{"formula": "BH3* → BH2* + H* on Mo(110) precovered with 10.7 F/nm²", "case": "supercell area of 1.12 nm²", "xc": "optB88-vdW//rev-vdW-DF2", "remark": "the same calculation in rev-vdW-DF2 missed its lab check on clean surfaces' barriers; the layer has a lower arrangement that the search missed; the layer rearranges into a higher form than its reference, and a lower one may exist; any barrier to entering the layer is left out", "transition-state energy relative to the gas-phase reactant [eV]": -2.16}
{"formula": "the reaction HCOOH* → HCO* + OH* on Ru(0001) precovered with 9.8 CO per nm²", "case": "1.02 nm² cell", "xc": "rev-vdW-DF2", "remark": "this method missed its lab check on clean surfaces' barriers; the barrier may be too high, as the path starts above the reactants' lowest state; any barrier to entering the layer is left out", "transition-state energy relative to the gas-phase reactant [eV]": -0.12}
{"formula": "reaction Ir(MeCp)(chd)* → Ir(cyclo[C(CH2)CHCHCHCH])(chd)* + H* on Ir(111) precovered with 5.6 NH per nm²", "case": "1.61 nm² cell, chd: 1,3-cyclohexadiene", "xc": "RPBE//rev-vdW-DF2", "remark": "the layer has a lower arrangement that the search missed; the barrier may be too high, as the path starts above the reactants' lowest state; the search may have missed a lower arrangement of the layer", "transition-state energy relative to the gas-phase reactant [eV]": 1.69}
{"formula": "the reaction Rh(acac)(CO)2* → Rh(CH3C(O)CHC(CH2)O)(CO)2* + H* on Rh(111) precovered with 10.2 O per nm²", "case": "1.57 nm² cell, acac: acetylacetonate", "xc": "RPBE//rev-vdW-DF2", "transition-state energy relative to the gas-phase reactant [eV]": 2.25}